First-principles data

Compound, Space group, Case, Theory, Remark, Result
NiSeS, P2₁3, "nickel-site palladium (Pd(Ni)), 1 of 8 replaced", optB88-vdW, doubtful: it includes the strain energy of another functional's geometry, substitution energy 0.20 eV
ZnInAsSe(112̄0) surface, R3m, film thickness 4.2 Å, HISS, -, computed smallest direct gap 2.947 eV